Ag4S5O (C2) / DFT-r2SCAN / average bond length from O to its 2 closest atoms: 2.022 Å / average bond length from S to its 2 closest atoms: 2.394 Å
In4SOTe4 (Imm2) / DFT-HSE06 / average bond length from O to its 2 closest atoms: 1.994 Å
AgZnVS2O2 (C2) / DFT-PBEsol / average bond length from O to its 2 closest atoms: 1.827 Å / average bond length from S to its 2 closest atoms: 2.235 Å